DFT results

At the evGW0@r2SCAN level, Ag2CdGeSe2Te2 [C2, monoclinic] shows a computed lowest direct band-gap energy E_dir of 0.598 eV.